- α-Sn in Fd-3m: LAK modulus of elasticity in shear (isotropic) 23.2 GPa, Young's modulus (isotropic average) 57.2 GPa, isotropic Poisson's ratio 0.233, C11 57.8 GPa, C12 24.8 GPa, C13 24.8 GPa [experiment: C11 = 69 GPa (gray tin, 300 K), C12 = 29 GPa (diamond); Sn (I41/amd): Young's modulus = 49.9 GPa (cast); Sn (tetragonal, I41/amd): Poisson's ratio = 0.33 (298 K); Sn (β (tetragonal), I41/amd): shear modulus = 20.6 GPa]
- AuBe5-type Ni₅Zr: vdW-DF-cx volume 12.1 Å³ per atom